With HSE06 on r2SCAN geometries, we obtain for a Ga atom (bonded to 4 O; 3.48 Å from the defect) at interstitial H (charge -1; as a hydroxyl; nearest metals Ga at 2.3 Å, In at 2.6 Å, Zn at 3.0 Å, Ga at 3.1 Å and In at 3.1 Å) in amorphous InGaZnO4 of low density (4.75 g/cm³) (remark: such values missed their lab check; a learned potential made the glass; metals trap two of the electrons, and in HSE06 such forms are almost never as stable as charge +1) a ⁷¹Ga quadrupole coupling C_Q (eQV_zz/h) of -4.2 MHz.
With r2SCAN with semicore states, we obtain for a Ga atom (bonded to 5 O at 1.82 to 2.15 Å) in amorphous InGaO_x (In/Ga = 1/1) (defect-free quenched configuration #1) (remark: such values missed their lab check; a learned potential made the glass) a ⁷¹Ga quadrupole coupling C_Q (eQV_zz/h) of -21.1 MHz.